Relaxed structures from a DFT study of these cases:
- an N vacancy with added H and F near the interface of Si3N4 on the polar faces of GaN
- an N vacancy near the interface of Si3N4 on the polar faces of GaN

They can include metastable forms and reference structures, such as a clean host or a free molecule. Learned potentials proposed many of the starting structures, and made any amorphous part.

A periodic cell (FGa75H22N145Si50, net moment 1 μB), relaxed in r2SCAN:
293
Lattice="11.4786 0 0 -0.4415 11.4701 0 -0.2932 -0.2245 23.9293" pbc="T T T"
H 7.269 10.279 0.022
N 10.166 1.228 0.442
N 0.036 6.625 0.543
N 9.185 4.4 0.685
N 1.695 0.427 0.834
N 7 1.959 0.794
N 3.844 2.71 0.839
N 0.766 3.564 0.835
N 6.138 4.974 0.764
N 2.178 8.85 0.824
N 10.548 9.63 0.778
N 4.306 11.089 0.783
N 3.067 5.77 0.859
N 8.312 7.349 0.928
N 5.275 8.073 0.891
N 7.428 10.396 1.011
Ga 8.745 2.493 1.25
Ga 10.143 7.835 1.346
Ga 9.243 10.966 1.315
Ga 6.538 0.265 1.442
Ga 0.412 1.673 1.352
Ga 5.699 3.164 1.406
Ga 10.954 4.869 1.417
Ga 4.761 6.256 1.412
Ga 1.793 7.023 1.357
Ga 0.852 10.176 1.379
Ga 3.379 0.897 1.455
Ga 2.59 4.081 1.462
Ga 7.851 5.554 1.46
Ga 3.927 9.332 1.488
Ga 7.008 8.607 1.56
N 0.371 1.728 3.33
N 8.81 2.491 3.266
N 10.98 4.819 3.337
N 1.709 7.078 3.343
N 10.121 7.836 3.307
N 9.235 10.925 3.294
N 6.548 0.183 3.396
N 3.489 0.936 3.404
N 5.669 3.249 3.367
N 2.585 3.99 3.402
N 7.888 5.538 3.379
N 4.832 6.305 3.381
N 3.927 9.352 3.406
N 0.831 10.112 3.353
N 7.018 8.6 3.462
Ga 1.697 0.438 3.984
Ga 10.108 1.223 3.986
Ga 7.027 1.981 3.955
Ga 3.916 2.722 4.025
Ga 0.819 3.494 3.989
Ga 9.223 4.254 3.978
Ga 6.117 5.018 4.02
Ga 3.041 5.794 3.975
Ga -0.035 6.59 4.007
Ga 8.367 7.323 4.014
Ga 2.139 8.851 4.012
Ga 10.548 9.636 3.97
Ga 7.472 10.415 4.005
Ga 5.245 8.071 4.056
Ga 4.36 11.144 4.053
N 10.115 1.202 5.95
N 7.027 1.966 5.927
N 0.835 3.486 5.944
N 9.231 4.254 5.928
N 3.048 5.785 5.937
N 10.552 9.631 5.929
N 1.71 0.439 5.955
N 3.923 2.725 5.976
N 6.139 5.016 5.963
N -0.04 6.562 5.952
N 8.367 7.327 5.954
N 5.251 8.078 5.991
N 2.155 8.86 5.959
N 7.476 10.395 5.957
N 4.364 11.141 5.997
Ga 6.581 0.187 6.599
Ga 3.468 0.946 6.619
Ga 0.401 1.709 6.619
Ga 8.784 2.467 6.578
Ga 5.696 3.224 6.587
Ga 2.599 4.007 6.595
Ga 11.003 4.763 6.568
Ga 7.909 5.54 6.565
Ga 4.806 6.283 6.597
Ga 1.743 7.068 6.577
Ga 10.13 7.86 6.588
Ga 7.029 8.605 6.58
Ga 3.918 9.352 6.612
Ga 0.834 10.132 6.615
Ga 9.238 10.89 6.609
N 8.783 2.461 8.53
N 5.694 3.213 8.539
N 11.021 4.75 8.512
N 7.916 5.553 8.509
N 4.817 6.268 8.544
N 1.762 7.067 8.512
N 10.154 7.878 8.532
N 7.032 8.601 8.527
N 6.573 0.167 8.562
N 3.472 0.945 8.576
N 0.413 1.698 8.594
N 2.605 4 8.556
N 3.924 9.332 8.552
N 0.853 10.125 8.582
N 9.241 10.878 8.57
Ga 9.239 4.263 9.095
Ga 6.154 4.995 9.139
Ga -0.008 6.561 9.091
Ga 8.391 7.351 9.131
Ga 5.268 8.059 9.146
Ga 10.112 1.194 9.199
Ga 7.017 1.951 9.185
Ga 3.922 2.729 9.211
Ga 0.861 3.484 9.228
Ga 3.043 5.782 9.204
Ga 2.163 8.832 9.221
Ga 7.47 10.372 9.198
Ga 4.343 11.116 9.177
Ga 1.734 0.416 9.282
Ga 10.585 9.648 9.279
N 9.236 4.29 11.021
N 0.029 6.544 10.984
N 10.084 1.203 11.145
N 6.186 4.961 11.096
N 8.436 7.381 11.062
N 5.283 8.017 11.083
N 4.298 11.062 11.115
N 7.012 1.931 11.153
N 3.923 2.736 11.169
N 0.86 3.483 11.228
N 3.054 5.779 11.155
N 2.172 8.797 11.178
N 7.449 10.363 11.168
N 1.749 0.404 11.27
N 10.607 9.712 11.286
Ga 10.998 4.823 11.61
Ga 7.939 5.608 11.586
Ga 6.498 0.124 11.723
Ga 8.792 2.523 11.696
Ga 4.845 6.223 11.708
Ga 7.034 8.556 11.739
Ga 5.695 3.194 11.764
Ga 1.698 7.013 11.833
Ga 10.253 7.839 11.794
Ga 3.954 9.243 11.753
Ga 3.519 0.941 11.854
Ga 0.374 1.676 11.853
Ga 2.624 4.029 11.913
Ga 9.155 10.936 11.869
Ga 0.955 10.074 12.002
H 0.217 1.521 13.392
N 6.083 -0.018 13.548
H 3.807 1.126 13.452
N 8.883 2.957 13.549
N 10.708 5.205 13.525
F 9.168 9.155 13.529
N 8.081 5.803 13.562
N 5.105 6.028 13.618
N 6.941 8.204 13.612
N 1.331 7.097 13.746
N 2.932 4.281 13.794
H 7.098 5.688 13.841
N 4.019 8.612 13.75
N 5.549 3.113 13.855
N 8.981 0.086 13.964
H -0.079 4.591 14.001
N 1.534 9.796 13.972
H 6.522 3.32 14.104
Si 9.143 4.554 14.063
H 4.221 9.546 14.143
Si -0.406 6.891 14.16
Si 5.474 7.58 14.22
Si 8.564 7.687 14.162
H 0.402 2.697 14.423
Si 4.533 4.605 14.364
Si 2.321 8.295 14.494
H 9.28 11.043 14.479
Si 5.525 1.305 14.554
Si 6.93 11.206 14.636
Si 8.776 1.737 14.735
N 0.504 3.446 15.115
N 7.186 1.399 15.293
Si 2.138 3.921 15.258
Si 0.87 10.608 15.256
N 1.48 0.822 15.497
N 9.166 4.362 15.732
N 10.646 10.65 15.693
N 3.326 2.743 15.845
N 4.603 0.446 15.901
N 10.06 1.866 15.919
N 5.68 7.64 15.93
N 8.489 7.985 15.88
N 6.544 10.187 15.926
N -0.411 6.833 15.99
N 4.695 4.817 16.091
Si 10.582 3.486 16.166
N 2.777 8.039 16.184
Si -0.144 0.817 16.282
Si 2.978 1.179 16.279
H 9.046 5.176 16.323
N 1.938 5.263 16.391
Si 7.01 8.616 16.45
Si 9.809 7.622 16.913
Si 4.352 7.926 16.915
N 1.281 10.056 16.902
Si 5.234 10.869 16.922
Si 4.505 3.329 16.985
H 6.379 2.043 17.05
Si 0.483 5.793 17.122
Si 3.429 5.388 17.205
Si -0.37 10.219 17.315
N 4.225 9.575 17.539
N 11.048 4.237 17.596
Si 2.488 9.172 17.607
N 5.66 2.344 17.717
H 6.793 6.059 17.84
N 2.568 1.355 17.93
N -0.166 0.337 18.008
N 10.318 8.933 17.971
N 9.377 6.459 18.084
N 4.047 6.69 18.106
N 6.836 0.12 18.174
N 3.471 3.999 18.2
N 7.063 8.774 18.162
H 2.042 0.606 18.353
N 0.592 6.757 18.581
H 8.719 2.152 18.675
Si 7.912 6.004 18.793
Si 2.649 2.73 18.942
Si 7.357 10.365 18.887
Si 10.047 3.899 19.042
N 9.628 2.219 19.126
Si 5.899 1.272 19.151
N 8.339 4.436 19.326
N 2.087 8.855 19.343
Si 10.345 0.697 19.426
Si 10.554 6.522 19.366
N 8.964 10.681 19.514
Si 6.487 8.129 19.726
Si 10.102 9.307 19.666
Si 4.262 6.276 19.829
Si 1.59 7.27 19.941
N 4.963 -0.065 19.954
N 1.273 3.027 19.964
N 3.79 2.304 20.13
N 10.914 4.985 20.07
N 5.414 4.903 20.168
N 2.549 5.86 20.272
N 7.486 6.865 20.252
N 9.889 7.774 20.324
N 4.879 7.924 20.276
N 6.627 9.758 20.325
N 6.387 2.477 20.36
Si 7.104 4.041 20.431
N 2.13 0.319 20.511
Si 1.108 4.656 20.609
N -0.041 9.893 20.629
Si 1.705 10.064 20.597
Si 3.763 0.742 20.8
Si 4.883 3.369 20.755
Si 4.768 9.738 20.809
N 10.977 0.939 21.138
Si 1.119 1.599 21.056
H -0.396 10.711 21.14
Si 8.684 7.374 21.475
H 0.156 8.234 21.53
N 0.695 7.368 21.565
N 3.126 9.875 21.685
Si 7.25 10.098 21.922
N 8.354 0.289 22.155
N 7.361 4.298 22.17
N 0.763 4.829 22.319
N 8.196 8.75 22.325
N 4.514 3.635 22.416
N 9.539 6.028 22.367
N 5.52 10.146 22.409
H 7.557 0.825 22.523
N 4.071 0.937 22.476
Si 9.797 1.258 22.503
N 1.672 2.301 22.537
N 10.118 3.033 22.522
H 5.496 6.117 22.569
Si -0.169 6.237 22.65
Si 8.966 4.394 22.836
Si 5.787 4.718 22.944
Si 3.426 2.404 23.048
Si 0.378 3.352 23.043
Si 4.044 10.826 22.964
H 1.944 8.625 23.731
H 10.183 9.39 23.686
H 7.963 7.275 23.846
H 5.022 7.903 23.8

A periodic cell (FGa75H22N145Si50, net moment 1 μB), relaxed in r2SCAN:
293
Lattice="11.4786 0 0 -0.4415 11.4701 0 -0.2932 -0.2245 23.9293" pbc="T T T"
H 7.211 10.314 0.011
N 10.154 1.222 0.438
N 0.028 6.619 0.544
N 9.181 4.396 0.681
N 1.675 0.426 0.827
N 6.985 1.961 0.784
N 3.836 2.706 0.832
N 0.758 3.555 0.833
N 6.129 4.976 0.757
N 2.154 8.851 0.824
N 10.527 9.628 0.775
N 4.301 11.081 0.771
N 3.046 5.77 0.85
N 8.295 7.35 0.916
N 5.252 8.072 0.882
N 7.405 10.4 0.998
Ga 8.727 2.493 1.249
Ga 10.124 7.834 1.345
Ga 9.22 10.965 1.31
Ga 6.521 0.273 1.447
Ga 3.361 0.893 1.445
Ga 0.394 1.67 1.362
Ga 5.686 3.166 1.404
Ga 10.946 4.865 1.419
Ga 4.74 6.255 1.405
Ga 1.777 7.024 1.367
Ga 0.828 10.178 1.382
Ga 2.578 4.08 1.46
Ga 7.841 5.556 1.455
Ga 6.986 8.611 1.547
Ga 3.903 9.332 1.485
N 0.336 1.742 3.333
N 8.777 2.506 3.262
N 10.95 4.833 3.334
N 1.671 7.09 3.345
N 10.086 7.847 3.303
N 9.199 10.939 3.286
N 6.511 0.2 3.393
N 3.45 0.948 3.393
N 5.633 3.26 3.358
N 2.55 4.004 3.4
N 7.857 5.549 3.373
N 4.791 6.317 3.373
N 3.884 9.366 3.401
N 0.792 10.124 3.353
N 6.98 8.615 3.45
Ga 1.659 0.45 3.987
Ga 10.069 1.238 3.987
Ga 6.992 2 3.955
Ga 3.879 2.735 4.021
Ga 0.782 3.512 3.998
Ga 9.194 4.268 3.979
Ga 6.079 5.031 4.009
Ga 2.999 5.808 3.983
Ga -0.074 6.604 4.015
Ga 8.329 7.337 4.01
Ga 5.203 8.085 4.044
Ga 2.096 8.862 4.019
Ga 10.507 9.648 3.97
Ga 7.434 10.431 3.997
Ga 4.32 11.16 4.046
N 10.06 1.23 5.948
N 6.978 1.999 5.92
N 9.192 4.281 5.928
N 6.078 5.038 5.946
N 2.981 5.814 5.945
N 8.309 7.351 5.949
N 10.493 9.653 5.927
N 7.424 10.427 5.946
N 1.651 0.462 5.956
N 3.868 2.75 5.967
N 0.775 3.524 5.951
N -0.1 6.593 5.96
N 5.187 8.105 5.973
N 2.091 8.879 5.966
N 4.31 11.169 5.986
Ga 7.849 5.553 6.544
Ga 6.526 0.223 6.588
Ga 3.411 0.973 6.615
Ga 0.345 1.744 6.618
Ga 8.732 2.501 6.583
Ga 5.639 3.249 6.586
Ga 2.544 4.029 6.6
Ga 10.951 4.805 6.604
Ga 4.746 6.308 6.583
Ga 1.671 7.093 6.608
Ga 10.07 7.886 6.599
Ga 6.963 8.639 6.552
Ga 3.855 9.383 6.6
Ga 0.769 10.154 6.621
Ga 9.186 10.919 6.607
N 6.505 0.22 8.544
N 8.722 2.515 8.534
N 5.625 3.245 8.532
N 7.835 5.561 8.473
N 4.737 6.304 8.524
N 10.054 7.919 8.549
N 6.937 8.653 8.488
N 3.838 9.379 8.536
N 3.396 0.978 8.563
N 0.344 1.754 8.585
N 2.537 4.026 8.555
N 10.959 4.827 8.565
N 1.659 7.1 8.557
N 0.76 10.149 8.592
N 9.18 10.922 8.569
Ga 9.171 4.317 9.121
Ga 6.075 5.031 9.133
Ga 8.265 7.362 9.063
Ga 5.175 8.1 9.111
Ga 10.048 1.246 9.191
Ga 6.955 1.999 9.192
Ga 3.858 2.755 9.221
Ga 0.795 3.533 9.249
Ga 2.969 5.806 9.194
Ga -0.117 6.645 9.195
Ga 2.09 8.876 9.224
Ga 7.398 10.421 9.16
Ga 4.275 11.164 9.17
Ga 1.652 0.454 9.265
Ga 10.493 9.68 9.307
N 8.204 7.37 10.951
N 5.159 8.071 11.042
N 10.018 1.273 11.129
N 9.176 4.371 11.053
N 6.077 5.01 11.074
N 2.954 5.806 11.136
N -0.154 6.727 11.15
N 7.385 10.424 11.121
N 4.236 11.128 11.102
N 1.629 0.429 11.228
N 6.965 1.989 11.162
N 3.861 2.761 11.168
N 2.106 8.851 11.189
N 0.783 3.559 11.257
N 10.481 9.732 11.373
Ga 7.804 5.614 11.648
Ga 6.901 8.628 11.619
Ga 6.432 0.179 11.712
Ga 8.742 2.597 11.704
Ga 10.936 4.919 11.66
Ga 4.744 6.279 11.695
Ga 3.892 9.332 11.741
Ga 0.306 1.726 11.85
Ga 5.628 3.249 11.785
Ga 1.656 7.072 11.82
Ga 9.074 11.032 11.847
Ga 3.406 0.974 11.915
Ga 2.584 4.048 11.93
Ga 9.867 7.935 11.854
Ga 0.886 10.119 12.002
H 0.158 1.522 13.39
N 6.101 -0.094 13.54
N 6.902 8.337 13.528
N 9 3.017 13.555
N 10.834 5.332 13.63
N 8.078 5.804 13.599
N 4.965 6.164 13.596
H 4.087 1.315 13.655
N 5.647 3.31 13.776
N 2.982 4.242 13.801
N 1.683 7.029 13.784
Si 8.37 7.496 13.765
N 4.111 8.755 13.758
N 9.021 0.036 13.91
H 6.614 3.533 14.019
H -0.018 4.59 14.03
N 1.606 9.79 13.974
Si 9.17 4.641 14.094
F 10.905 8.165 14.134
H 4.358 9.708 14.079
Si 5.482 7.643 14.184
Si 4.597 4.666 14.319
H 0.443 2.671 14.411
Si 0.154 6.747 14.431
H 9.343 11.044 14.433
Si 5.444 1.262 14.501
Si 2.509 8.366 14.489
Si 6.95 11.22 14.605
Si 8.807 1.759 14.695
N 0.561 3.409 15.115
N 7.216 1.403 15.216
Si 2.218 3.848 15.258
Si 0.937 10.576 15.26
H 9.145 9.014 15.448
N 1.521 0.785 15.522
N 8.69 8.119 15.715
N 10.698 10.591 15.706
N 9.242 4.361 15.754
N 10.092 1.821 15.902
N 3.392 2.682 15.862
N 5.796 7.626 15.903
N 6.636 10.198 15.927
N 4.643 0.35 15.973
N 4.739 4.801 16.068
N -0.266 6.695 16.101
Si 10.632 3.438 16.156
N 2.892 8.028 16.184
Si -0.108 0.778 16.276
Si 3.04 1.121 16.311
H 9.112 5.12 16.409
N 1.994 5.191 16.419
Si 7.081 8.636 16.418
Si 9.954 7.559 16.929
Si 4.462 7.883 16.924
N 1.366 10.018 16.912
Si 5.29 10.834 16.948
H 6.431 1.995 17.018
Si 4.58 3.3 16.958
Si 3.506 5.352 17.195
Si 0.569 5.635 17.237
Si -0.276 10.194 17.336
N 11.093 4.135 17.63
Si 2.586 9.133 17.615
N 4.337 9.508 17.596
N 5.737 2.318 17.701
H 6.832 6.014 17.812
N 2.594 1.331 17.947
N -0.121 0.303 18.011
N 10.405 8.887 17.958
N 9.407 6.423 18.052
N 4.125 6.649 18.104
N 7.168 8.734 18.131
N 6.906 0.093 18.182
N 3.553 3.967 18.197
H 2.059 0.597 18.381
H 8.758 2.079 18.626
N 0.636 6.675 18.634
Si 7.94 5.961 18.778
Si 2.702 2.714 18.934
Si 7.421 10.334 18.882
Si 5.956 1.251 19.141
N 9.634 2.153 19.139
Si 10.069 3.825 19.066
N 8.373 4.401 19.319
N 2.129 8.811 19.343
Si 10.387 0.651 19.435
Si 10.579 6.459 19.381
N 9.024 10.625 19.507
Si 6.53 8.097 19.707
Si 10.155 9.26 19.663
Si 4.311 6.242 19.83
N 5.004 -0.084 19.942
N 1.32 3.006 19.962
Si 1.635 7.235 19.975
N 3.826 2.281 20.131
N 10.926 4.925 20.083
N 5.459 4.874 20.17
N 7.525 6.831 20.228
N 2.601 5.831 20.287
N 9.922 7.728 20.309
N 4.927 7.894 20.269
N 6.668 9.722 20.303
N 6.423 2.45 20.363
Si 7.133 4.017 20.432
N 2.165 0.29 20.511
Si 1.141 4.621 20.622
N 0.003 9.855 20.621
Si 1.75 10.036 20.59
Si 3.801 0.72 20.79
Si 4.919 3.34 20.757
Si 4.807 9.716 20.794
N 11.012 0.911 21.139
Si 1.153 1.574 21.054
H -0.356 10.672 21.134
Si 8.714 7.338 21.467
H 0.196 8.212 21.542
N 0.727 7.341 21.581
N 3.168 9.851 21.672
Si 7.283 10.068 21.91
N 8.383 0.259 22.13
N 7.377 4.285 22.168
N 0.781 4.807 22.324
N 8.229 8.719 22.304
N 4.533 3.618 22.41
N 9.56 6.002 22.358
N 5.555 10.13 22.393
H 7.577 0.798 22.47
N 4.097 0.92 22.467
Si 9.815 1.239 22.504
N 1.688 2.283 22.535
N 10.129 3.013 22.514
H 5.51 6.106 22.552
Si -0.151 6.216 22.662
Si 8.977 4.374 22.838
Si 5.797 4.709 22.939
Si 3.441 2.388 23.042
Si 0.388 3.329 23.044
Si 4.072 10.81 22.955
H 1.916 8.621 23.732
H 10.163 9.386 23.683
H 7.949 7.278 23.835
H 4.994 7.902 23.792

A periodic cell (FGa75H22N145Si50, charge +2, net moment 1 μB), relaxed in r2SCAN:
293
Lattice="11.4786 0 0 -0.4415 11.4701 0 -0.2932 -0.2245 23.9293" pbc="T T T"
H 7.276 10.283 0.017
N 10.147 1.23 0.441
N 0.016 6.634 0.555
N 9.165 4.406 0.683
N 1.678 0.437 0.828
N 6.983 1.972 0.779
N 3.829 2.721 0.831
N 0.744 3.567 0.845
N 6.118 4.987 0.757
N 2.16 8.861 0.823
N 10.532 9.638 0.78
N 4.287 11.107 0.763
N 3.048 5.781 0.852
N 8.296 7.36 0.932
N 5.259 8.086 0.886
N 7.413 10.406 1.008
Ga 8.724 2.501 1.252
Ga 9.228 10.973 1.32
Ga 6.523 0.278 1.429
Ga 0.395 1.677 1.359
Ga 5.684 3.175 1.404
Ga 10.933 4.877 1.426
Ga 4.74 6.271 1.409
Ga 1.779 7.035 1.362
Ga 10.124 7.848 1.357
Ga 0.837 10.187 1.379
Ga 3.361 0.909 1.452
Ga 2.574 4.094 1.461
Ga 7.833 5.566 1.461
Ga 3.912 9.348 1.477
Ga 6.989 8.618 1.561
N 0.358 1.746 3.332
N 8.797 2.511 3.263
N 10.967 4.839 3.343
N 1.696 7.096 3.347
N 10.108 7.853 3.316
N 9.224 10.943 3.296
N 6.536 0.204 3.386
N 3.477 0.956 3.398
N 5.657 3.267 3.363
N 2.573 4.009 3.402
N 7.876 5.555 3.381
N 4.817 6.323 3.379
N 3.914 9.373 3.398
N 0.818 10.129 3.354
N 7.005 8.618 3.464
Ga 7.016 2.001 3.947
Ga 1.686 0.457 3.975
Ga 10.094 1.244 3.981
Ga 3.905 2.741 4.017
Ga 0.807 3.514 3.987
Ga 9.211 4.272 3.977
Ga 6.104 5.036 4.013
Ga 3.028 5.813 3.973
Ga -0.046 6.609 4.009
Ga 8.354 7.341 4.013
Ga 5.23 8.091 4.046
Ga 2.129 8.869 4.005
Ga 10.536 9.654 3.969
Ga 7.458 10.436 3.993
Ga 4.35 11.165 4.041
N 1.703 0.467 5.95
N 10.105 1.234 5.948
N 7.023 1.996 5.924
N 0.825 3.516 5.949
N 9.23 4.281 5.935
N 3.038 5.811 5.943
N 10.543 9.654 5.938
N 3.919 2.751 5.973
N 6.132 5.039 5.963
N -0.048 6.59 5.964
N 8.357 7.35 5.965
N 5.238 8.104 5.986
N 2.148 8.882 5.96
N 7.466 10.424 5.95
N 4.358 11.168 5.991
Ga 6.575 0.221 6.581
Ga 3.461 0.973 6.6
Ga 0.393 1.736 6.603
Ga 8.777 2.498 6.574
Ga 5.691 3.248 6.576
Ga 2.594 4.03 6.582
Ga 10.998 4.793 6.57
Ga 7.902 5.555 6.552
Ga 4.8 6.308 6.58
Ga 1.734 7.095 6.574
Ga 10.122 7.883 6.584
Ga 7.014 8.638 6.552
Ga 3.909 9.382 6.595
Ga 0.831 10.162 6.594
Ga 9.227 10.924 6.586
N 8.784 2.509 8.543
N 5.696 3.243 8.543
N 11.026 4.796 8.54
N 7.912 5.565 8.515
N 4.817 6.298 8.541
N 1.753 7.099 8.533
N 7.016 8.643 8.513
N 3.916 9.37 8.548
N 6.575 0.211 8.555
N 3.471 0.977 8.567
N 0.41 1.732 8.587
N 2.606 4.027 8.555
N 10.14 7.906 8.569
N 0.854 10.163 8.579
N 9.233 10.926 8.559
Ga 9.252 4.297 9.107
Ga 6.147 5.021 9.124
Ga -0.004 6.594 9.099
Ga 8.343 7.369 9.06
Ga 5.254 8.094 9.114
Ga 4.349 11.158 9.147
Ga 10.111 1.239 9.183
Ga 7.023 1.988 9.185
Ga 3.928 2.755 9.187
Ga 0.863 3.509 9.211
Ga 3.047 5.806 9.175
Ga 2.16 8.873 9.206
Ga 10.581 9.718 9.222
Ga 7.466 10.415 9.168
Ga 1.735 0.458 9.261
N 8.374 7.391 11.031
N 10.091 1.254 11.134
N 9.279 4.35 11.076
N 6.193 4.998 11.109
N 3.051 5.804 11.139
N 0.001 6.638 11.077
N 5.278 8.055 11.068
N 4.314 11.114 11.099
N 7.038 1.974 11.178
N 3.942 2.765 11.163
N 0.863 3.52 11.226
N 2.182 8.844 11.186
N 7.458 10.404 11.153
N 1.758 0.443 11.275
N 10.595 9.761 11.341
Ga 10.15 7.934 11.428
Ga 11.048 4.874 11.641
Ga 7.939 5.615 11.555
Ga 6.51 0.163 11.717
Ga 8.816 2.568 11.708
Ga 4.841 6.264 11.679
Ga 7.013 8.614 11.667
Ga 3.97 9.309 11.71
Ga 3.534 0.977 11.812
Ga 0.378 1.706 11.841
Ga 5.708 3.228 11.771
Ga 1.745 7.071 11.803
Ga 2.633 4.042 11.859
Ga 9.151 11.016 11.868
Ga 0.971 10.126 12.011
H 0.205 1.521 13.379
N 6.077 -0.072 13.539
H 3.97 1.201 13.5
F 9.751 7.936 13.541
N 9.004 2.99 13.579
N 5.086 6.087 13.604
N 6.956 8.263 13.579
N 10.973 5.197 13.671
N 8.199 5.819 13.663
N 4.119 8.732 13.749
N 5.545 3.18 13.841
N 2.898 4.262 13.76
N 1.626 7.12 13.759
H -0.01 4.313 13.929
H 7.238 5.549 13.926
N 8.989 0.032 13.972
N 1.585 9.808 13.975
H 6.506 3.36 14.143
Si 9.321 4.562 14.136
H 4.398 9.682 14.062
Si 8.317 7.517 14.207
Si 5.467 7.628 14.211
Si 4.509 4.639 14.313
Si 5.433 1.276 14.49
H 0.38 2.483 14.496
Si 2.493 8.42 14.49
H 9.289 11.003 14.504
Si 6.919 11.224 14.636
Si 8.781 1.727 14.73
Si 0.593 6.28 14.751
N 7.168 1.422 15.221
N 0.51 3.26 15.158
Si 2.143 3.745 15.187
Si 0.879 10.555 15.271
N 1.476 0.76 15.514
N 10.657 10.569 15.709
N 3.336 2.672 15.805
N 9.246 4.338 15.791
N 8.517 7.928 15.846
N 4.599 0.4 15.912
N 5.725 7.639 15.919
N 6.57 10.19 15.928
N 10.03 1.781 15.961
N 4.578 4.848 16.038
N 1.739 5.3 16.144
N -0.355 6.749 16.097
Si 10.6 3.371 16.233
N 2.827 8.001 16.168
Si -0.154 0.741 16.302
Si 2.978 1.116 16.299
H 9.13 5.117 16.429
Si 7.038 8.63 16.463
Si 9.831 7.591 16.934
Si 4.394 7.915 16.921
N 1.307 9.994 16.913
Si 5.243 10.864 16.931
H 6.302 2.123 17.034
Si 4.418 3.366 16.968
Si 3.313 5.463 17.084
Si 0.397 5.655 17.297
Si -0.34 10.168 17.343
N 4.253 9.549 17.549
Si 2.519 9.134 17.648
N 5.577 2.389 17.71
N 11.065 4.123 17.673
H 6.817 6.037 17.809
N 2.518 1.361 17.921
N -0.163 0.283 18.024
N 10.329 8.884 17.979
N 3.244 4.051 18.068
N 9.399 6.412 18.085
N 3.982 6.679 18.077
N 6.824 0.141 18.164
N 7.096 8.771 18.157
H 2.019 0.609 18.373
H 8.693 2.093 18.703
N 0.6 6.687 18.651
Si 7.91 5.974 18.794
Si 2.569 2.747 18.921
Si 7.343 10.376 18.889
Si 5.856 1.287 19.135
Si 10.018 3.834 19.127
N 9.603 2.163 19.15
N 8.326 4.404 19.328
Si 10.535 6.492 19.428
N 2.075 8.825 19.357
Si 10.343 0.654 19.453
N 8.954 10.649 19.511
Si 6.481 8.121 19.725
Si 10.085 9.283 19.68
Si 4.243 6.256 19.815
N 4.923 -0.057 19.916
N 1.229 3.015 19.982
Si 1.595 7.251 20.01
N 3.77 2.335 20.057
N 5.388 4.886 20.106
N 10.883 4.952 20.108
N 7.477 6.847 20.235
N 4.865 7.908 20.237
N 2.553 5.842 20.31
N 9.864 7.757 20.337
N 6.597 9.757 20.307
N 6.357 2.467 20.351
Si 7.082 4.021 20.434
N 2.107 0.321 20.495
N -0.052 9.876 20.622
Si 1.694 10.065 20.6
Si 4.855 3.374 20.742
Si 1.092 4.638 20.653
Si 3.736 0.77 20.763
Si 4.742 9.744 20.795
Si 1.092 1.583 21.078
H -0.413 10.685 21.148
N 10.961 0.909 21.155
Si 8.655 7.359 21.492
H 0.146 8.23 21.546
N 0.675 7.358 21.585
N 3.107 9.872 21.672
Si 7.218 10.102 21.915
N 8.33 0.285 22.145
N 7.335 4.296 22.16
N 0.741 4.827 22.345
N 8.155 8.744 22.307
N 4.052 0.955 22.436
N 4.486 3.646 22.395
N 9.516 6.023 22.373
N 5.492 10.157 22.384
H 7.533 0.824 22.508
Si 9.772 1.249 22.521
N 1.651 2.303 22.54
N 10.095 3.026 22.515
H 5.473 6.113 22.537
Si -0.193 6.234 22.684
Si 8.941 4.386 22.842
Si 5.762 4.722 22.944
Si 4.022 10.844 22.948
Si 3.406 2.412 23.046
Si 0.351 3.344 23.06
H 1.925 8.633 23.73
H 10.174 9.4 23.688
H 5.009 7.913 23.796
H 7.945 7.284 23.851
